Calculated properties

formula & space group & theory & computed lowest direct band-gap energy E$_{dir}$ [eV] \\
\hline
Janus SnSSe & P3m1 & PBE+D3(BJ) & 1.243 \\